{"compound": "Hf2TaS4Se2", "space_group": "P-3m1", "method": "r2SCAN+D3(BJ)", "density of states within about 0.4 eV of the Fermi energy [states/eV per atom]": 0.283}